At the r²SCAN level, interstitial C at the coherent twin boundary on (10-11) in Ru in P63/mmc shows a Bader charge of C (on the lowest site in the fault) of -0.86 e, a distance from C to its nearest atom (on the lowest site in the fault) of 1.988 Å, a Bader charge of C (far from the fault) of -0.90 e, a distance from C to its nearest atom (far from the fault) of 1.997 Å and a relaxation volume (far from the fault) of 7.9 Å³.
At the r²SCAN on r²SCAN+rVV10 geometries level, a C atom (in C11H20O2; bonded to H and 2 C) of reacted 2,2,6,6-tetramethyl-3,5-heptanedione (enol) (turned into C12H23O2 (with CH3 from the slab, on Si)) on am-SiO$_2$ with a surface concentration of 4.1 Si-CH$_3$ moieties per nm² (adsorbed at an areal density of 0.34/nm²) (remark: one small patch, and a learned potential made the glass; other products may be lower) shows a Bader charge of C (ground state) of -0.02 e, a Bader charge of C (with the core hole, counting its charge) of -1.23 e and an adsorbate's gain of Bader electrons with the core hole (which overstates the charge transfer) of 0.17.